Relaxed structures from a DFT study of N2 adsorbed on bare hexagonal La2O3(0001)

They can include metastable forms and reference structures, such as a clean host or a free molecule. Learned potentials proposed many of the starting structures, and made any amorphous part.

A slab (La36N2O54), relaxed in r2SCAN+rVV10 with the first 45 atoms held:
92
Lattice="11.7859 0 0 -5.893 10.2069 0 0 0 27" pbc="T T F"
O 1.963 1.134 5
O 5.891 1.134 5
O 9.82 1.134 5
O -0.001 4.536 5
O 3.927 4.536 5
O 7.856 4.536 5
O -1.966 7.938 5
O 1.963 7.938 5
O 5.891 7.938 5
La -0.001 2.267 5.603
La 3.928 2.267 5.603
La 7.856 2.267 5.603
La -1.965 5.67 5.603
La 1.963 5.67 5.603
La 5.892 5.67 5.603
La -3.93 9.072 5.603
La -0.001 9.072 5.603
La 3.928 9.072 5.603
O 3.926 0 7.106
O 7.855 0 7.106
O 11.784 0 7.106
O 1.962 3.402 7.106
O 5.891 3.402 7.106
O 9.819 3.402 7.106
O -0.002 6.805 7.106
O 3.926 6.805 7.106
O 7.855 6.805 7.106
La 1.96 1.131 8.585
La 5.888 1.131 8.585
La 9.817 1.131 8.585
La -0.005 4.533 8.585
La 3.924 4.533 8.585
La 7.853 4.533 8.585
La -1.969 7.936 8.585
La 1.96 7.936 8.585
La 5.888 7.936 8.585
O -0.004 2.265 9.241
O 3.924 2.265 9.241
O 7.853 2.265 9.241
O -1.968 5.668 9.241
O 1.96 5.668 9.241
O 5.889 5.668 9.241
O -3.933 9.07 9.241
O -0.004 9.07 9.241
O 3.924 9.07 9.241
O 1.96 1.131 11.027
O 5.888 1.131 11.026
O 9.818 1.131 11.027
O -0.005 4.534 11.029
O 3.924 4.534 11.027
O 7.853 4.534 11.027
O -1.969 7.936 11.027
O 1.96 7.936 11.028
O 5.888 7.936 11.021
La -0.004 2.265 11.684
La 3.924 2.265 11.682
La 7.853 2.265 11.681
La -1.969 5.668 11.685
La 1.96 5.668 11.684
La 5.888 5.67 11.681
La -3.935 9.069 11.681
La -0.004 9.07 11.681
La 3.926 9.069 11.682
O 1.966 3.396 13.162
O 5.889 3.398 13.165
O 9.811 3.395 13.162
O -0.004 6.809 13.162
O 3.93 6.804 13.157
O 7.846 6.806 13.157
O -1.967 10.205 13.165
O 1.957 10.206 13.165
O 5.889 10.198 13.157
La 1.963 1.13 14.661
La 5.889 1.131 14.668
La 9.814 1.13 14.661
La -0.004 4.534 14.677
La 3.927 4.532 14.661
La 7.849 4.532 14.66
La -1.969 7.94 14.66
La 1.959 7.939 14.66
La 5.888 7.936 14.664
O -0.005 2.256 15.261
O 3.924 2.265 15.273
O 7.853 2.266 15.274
O -1.978 5.673 15.259
O 1.968 5.673 15.261
O 5.888 5.667 15.267
O -3.933 9.07 15.267
O -0.005 9.07 15.274
O 3.923 9.07 15.266
N -0.041 4.566 17.619
N -0.077 4.599 18.71

A slab (La36N2O54), relaxed in r2SCAN+rVV10 with the first 45 atoms held:
92
Lattice="11.7859 0 0 -5.893 10.2069 0 0 0 27" pbc="T T F"
O 1.963 1.134 5
O 5.891 1.134 5
O 9.82 1.134 5
O -0.001 4.536 5
O 3.927 4.536 5
O 7.856 4.536 5
O -1.966 7.938 5
O 1.963 7.938 5
O 5.891 7.938 5
La -0.001 2.267 5.603
La 3.928 2.267 5.603
La 7.856 2.267 5.603
La -1.965 5.67 5.603
La 1.963 5.67 5.603
La 5.892 5.67 5.603
La -3.93 9.072 5.603
La -0.001 9.072 5.603
La 3.928 9.072 5.603
O 3.926 0 7.106
O 7.855 0 7.106
O 11.784 0 7.106
O 1.962 3.402 7.106
O 5.891 3.402 7.106
O 9.819 3.402 7.106
O -0.002 6.805 7.106
O 3.926 6.805 7.106
O 7.855 6.805 7.106
La 1.96 1.131 8.585
La 5.888 1.131 8.585
La 9.817 1.131 8.585
La -0.005 4.533 8.585
La 3.924 4.533 8.585
La 7.853 4.533 8.585
La -1.969 7.936 8.585
La 1.96 7.936 8.585
La 5.888 7.936 8.585
O -0.004 2.265 9.241
O 3.924 2.265 9.241
O 7.853 2.265 9.241
O -1.968 5.668 9.241
O 1.96 5.668 9.241
O 5.889 5.668 9.241
O -3.933 9.07 9.241
O -0.004 9.07 9.241
O 3.924 9.07 9.241
O 1.96 1.131 11.03
O 5.888 1.131 11.027
O 9.817 1.131 11.027
O -0.005 4.533 11.027
O 3.924 4.533 11.027
O 7.853 4.533 11.021
O -1.969 7.936 11.027
O 1.96 7.936 11.026
O 5.889 7.936 11.027
La -0.004 2.265 11.684
La 3.924 2.265 11.685
La 7.853 2.268 11.681
La -1.971 5.666 11.681
La 1.96 5.667 11.681
La 5.891 5.666 11.681
La -3.933 9.07 11.684
La -0.004 9.07 11.682
La 3.924 9.07 11.682
O 1.96 3.406 13.162
O 5.895 3.403 13.157
O 9.811 3.402 13.157
O -0.002 6.803 13.165
O 3.922 6.802 13.165
O 7.853 6.795 13.157
O -1.962 10.201 13.162
O 1.96 10.202 13.165
O 5.882 10.201 13.162
La 1.96 1.131 14.677
La 5.891 1.129 14.66
La 9.815 1.129 14.66
La -0.004 4.537 14.66
La 3.924 4.537 14.66
La 7.853 4.533 14.664
La -1.966 7.934 14.66
La 1.96 7.935 14.668
La 5.886 7.934 14.66
O -0.013 2.27 15.26
O 3.933 2.27 15.26
O 7.853 2.264 15.267
O -1.968 5.668 15.266
O 1.96 5.667 15.274
O 5.888 5.668 15.267
O -3.933 9.06 15.26
O -0.004 9.07 15.273
O 3.924 9.07 15.273
N 1.961 1.12 17.62
N 1.962 1.108 18.712

A slab (La36N2O54), relaxed in r2SCAN+rVV10 with the first 45 atoms held:
92
Lattice="11.7859 0 0 -5.893 10.2069 0 0 0 27" pbc="T T F"
O 1.963 1.134 5
O 5.891 1.134 5
O 9.82 1.134 5
O -0.001 4.536 5
O 3.927 4.536 5
O 7.856 4.536 5
O -1.966 7.938 5
O 1.963 7.938 5
O 5.891 7.938 5
La -0.001 2.267 5.603
La 3.928 2.267 5.603
La 7.856 2.267 5.603
La -1.965 5.67 5.603
La 1.963 5.67 5.603
La 5.892 5.67 5.603
La -3.93 9.072 5.603
La -0.001 9.072 5.603
La 3.928 9.072 5.603
O 3.926 0 7.106
O 7.855 0 7.106
O 11.784 0 7.106
O 1.962 3.402 7.106
O 5.891 3.402 7.106
O 9.819 3.402 7.106
O -0.002 6.805 7.106
O 3.926 6.805 7.106
O 7.855 6.805 7.106
La 1.96 1.131 8.585
La 5.888 1.131 8.585
La 9.817 1.131 8.585
La -0.005 4.533 8.585
La 3.924 4.533 8.585
La 7.853 4.533 8.585
La -1.969 7.936 8.585
La 1.96 7.936 8.585
La 5.888 7.936 8.585
O -0.004 2.265 9.241
O 3.924 2.265 9.241
O 7.853 2.265 9.241
O -1.968 5.668 9.241
O 1.96 5.668 9.241
O 5.889 5.668 9.241
O -3.933 9.07 9.241
O -0.004 9.07 9.241
O 3.924 9.07 9.241
O 1.96 1.131 11.022
O 5.888 1.131 11.027
O 9.817 1.131 11.027
O -0.004 4.533 11.027
O 3.924 4.533 11.027
O 7.853 4.533 11.025
O -1.968 7.936 11.027
O 1.96 7.936 11.03
O 5.888 7.936 11.027
La -0.002 2.264 11.681
La 3.922 2.264 11.682
La 7.853 2.265 11.681
La -1.968 5.668 11.681
La 1.96 5.667 11.684
La 5.889 5.668 11.681
La -3.933 9.072 11.681
La -0.004 9.07 11.684
La 3.924 9.07 11.685
O 0.002 0.001 13.156
O 3.919 0 13.157
O 7.853 0.005 13.162
O 1.96 3.392 13.157
O 5.891 3.4 13.165
O 9.815 3.4 13.165
O -0.01 6.798 13.163
O 3.931 6.797 13.162
O 7.853 6.799 13.165
La 1.96 1.131 14.664
La 5.889 1.134 14.66
La 9.817 1.135 14.659
La -0.007 4.532 14.66
La 3.928 4.532 14.66
La 7.853 4.533 14.668
La -1.971 7.933 14.661
La 1.96 7.935 14.676
La 5.892 7.933 14.66
O -0.005 2.265 15.266
O 3.925 2.265 15.266
O 7.853 2.265 15.274
O -1.969 5.667 15.273
O 1.96 5.658 15.26
O 5.889 5.667 15.274
O -3.933 9.069 15.266
O -0.012 9.074 15.26
O 3.933 9.074 15.259
N 2.017 7.962 17.619
N 2.075 7.989 18.709

A slab (La36N2O54), relaxed in r2SCAN+rVV10 with the first 45 atoms held:
92
Lattice="11.7859 0 0 -5.893 10.2069 0 0 0 27" pbc="T T F"
O 1.963 1.134 5
O 5.891 1.134 5
O 9.82 1.134 5
O -0.001 4.536 5
O 3.927 4.536 5
O 7.856 4.536 5
O -1.966 7.938 5
O 1.963 7.938 5
O 5.891 7.938 5
La -0.001 2.267 5.603
La 3.928 2.267 5.603
La 7.856 2.267 5.603
La -1.965 5.67 5.603
La 1.963 5.67 5.603
La 5.892 5.67 5.603
La -3.93 9.072 5.603
La -0.001 9.072 5.603
La 3.928 9.072 5.603
O 3.926 0 7.106
O 7.855 0 7.106
O 11.784 0 7.106
O 1.962 3.402 7.106
O 5.891 3.402 7.106
O 9.819 3.402 7.106
O -0.002 6.805 7.106
O 3.926 6.805 7.106
O 7.855 6.805 7.106
La 1.96 1.131 8.585
La 5.888 1.131 8.585
La 9.817 1.131 8.585
La -0.005 4.533 8.585
La 3.924 4.533 8.585
La 7.853 4.533 8.585
La -1.969 7.936 8.585
La 1.96 7.936 8.585
La 5.888 7.936 8.585
O -0.004 2.265 9.241
O 3.924 2.265 9.241
O 7.853 2.265 9.241
O -1.968 5.668 9.241
O 1.96 5.668 9.241
O 5.889 5.668 9.241
O -3.933 9.07 9.241
O -0.004 9.07 9.241
O 3.924 9.07 9.241
O 1.96 1.131 11.027
O 5.888 1.131 11.025
O 9.818 1.131 11.027
O -0.004 4.533 11.029
O 3.924 4.534 11.027
O 7.853 4.534 11.027
O -1.969 7.936 11.027
O 1.96 7.936 11.027
O 5.888 7.936 11.021
La -0.004 2.265 11.684
La 3.924 2.265 11.682
La 7.853 2.265 11.681
La -1.969 5.668 11.684
La 1.96 5.667 11.684
La 5.889 5.67 11.681
La -3.935 9.069 11.681
La -0.004 9.07 11.681
La 3.926 9.069 11.681
O 1.966 3.396 13.162
O 5.889 3.397 13.164
O 9.811 3.395 13.162
O -0.004 6.809 13.162
O 3.93 6.804 13.157
O 7.847 6.805 13.156
O -1.967 10.205 13.165
O 1.958 10.205 13.165
O 5.889 10.197 13.157
La 1.963 1.129 14.659
La 5.889 1.131 14.668
La 9.814 1.13 14.659
La -0.004 4.533 14.676
La 3.927 4.531 14.66
La 7.85 4.531 14.66
La -1.968 7.939 14.66
La 1.959 7.939 14.66
La 5.889 7.935 14.663
O -0.004 2.255 15.259
O 3.924 2.265 15.273
O 7.853 2.265 15.274
O -1.977 5.672 15.259
O 1.968 5.672 15.26
O 5.888 5.667 15.266
O -3.932 9.07 15.266
O -0.004 9.07 15.273
O 3.923 9.07 15.266
N -0.016 4.495 17.618
N -0.028 4.458 18.71
